Calculated properties

* ReTc2Se4 [P1]: r2SCAN plasma frequency 0.45 eV, rms Fermi velocity 1.18 ×10⁵ m/s, resistivity times mean free path 313 ×10⁻¹⁶ Ω m², lowest plasma frequency 0.34 eV, highest plasma frequency 0.52 eV, resistivity times mean free path along best axis 248 ×10⁻¹⁶ Ω m²
* Pd3Ge [I4/mcm, #140]: r2SCAN plasma frequency 2.21 eV, rms Fermi velocity 4.14 ×10⁵ m/s, resistivity times mean free path 46.4 ×10⁻¹⁶ Ω m², lowest plasma frequency 2.08 eV, highest plasma frequency 2.27 eV, resistivity times mean free path along best axis 41.5 ×10⁻¹⁶ Ω m²
* Ca2Ni2Ga [Immm]: r2SCAN plasma frequency 3.99 eV, rms Fermi velocity 5.03 ×10⁵ m/s, resistivity times mean free path 17.1 ×10⁻¹⁶ Ω m², lowest plasma frequency 2.32 eV, highest plasma frequency 5.82 eV, resistivity times mean free path along best axis 8.97 ×10⁻¹⁶ Ω m²
* TbCr4Al8 [I4/mmm, #139]: r2SCAN plasma frequency 2.16 eV, rms Fermi velocity 3.30 ×10⁵ m/s, resistivity times mean free path 36.4 ×10⁻¹⁶ Ω m², lowest plasma frequency 1.61 eV, highest plasma frequency 2.38 eV, resistivity times mean free path along best axis 30.4 ×10⁻¹⁶ Ω m²
* Ti5Co6Pd [Cmmm]: r2SCAN plasma frequency 2.35 eV, rms Fermi velocity 2.35 ×10⁵ m/s, resistivity times mean free path 22.1 ×10⁻¹⁶ Ω m², lowest plasma frequency 1.83 eV, highest plasma frequency 2.75 eV, resistivity times mean free path along best axis 16.4 ×10⁻¹⁶ Ω m²
* Co2SbTe2 [P63/mmc, #194]: r²SCAN+rVV10 plasma frequency 3.95 eV, rms Fermi velocity 4.93 ×10⁵ m/s, resistivity times mean free path 15.9 ×10⁻¹⁶ Ω m², lowest plasma frequency 2.35 eV, highest plasma frequency 4.55 eV, resistivity times mean free path along best axis 12.1 ×10⁻¹⁶ Ω m²
* YHfPt4Ga2 [P-6m2, #187]: r2SCAN plasma frequency 4.57 eV, rms Fermi velocity 5.79 ×10⁵ m/s, resistivity times mean free path 15.2 ×10⁻¹⁶ Ω m², lowest plasma frequency 2.57 eV, highest plasma frequency 5.29 eV, resistivity times mean free path along best axis 11.4 ×10⁻¹⁶ Ω m²
* Ca4Ag5Si3 [Cm, #8]: r2SCAN plasma frequency 2.55 eV, rms Fermi velocity 3.68 ×10⁵ m/s, resistivity times mean free path 36.7 ×10⁻¹⁶ Ω m², lowest plasma frequency 1.60 eV, highest plasma frequency 3.37 eV, resistivity times mean free path along best axis 21.1 ×10⁻¹⁶ Ω m²